DFT results

At the PBEsol level, Pd3Cu5 (space group Cmmm) shows a density of electronic states g(E) within roughly 0.4 eV on either side of the Fermi level of 0.574 states/eV per atom.
At the r²SCAN level, Co substituting for Ni (site 1 of 3) in Pd2Ni5 (space group R-3m) (5% Co) shows a density of electronic states g(E) within roughly 0.4 eV on either side of the Fermi level of 1.078 states/eV per atom, a spin polarization near the Fermi level of -72.97 %, a net magnetic moment of the simulation cell (spin only) of 18.45 Bohr magnetons and a largest single-site spin moment (m_max) of 2.031 Bohr magnetons.